First-principles data

r2SCAN+rVV10 predicts that trigonal RuGe₄ in P3₁21 has a ΔH_f of 0.0 eV per atom.

SevenNet-0 (machine-learned potential) predicts that Rh5Ag in Cmmm has a ΔH_f of 0.2 eV per atom.